Al3O6Y (space group C2/c) by AFQMC on the volume (with the RPA's size correction) -> AFQMC bulk modulus 158 GPa, V_AFQMC 10.69 A^3/atom, AFQMC volume correction 0.3 %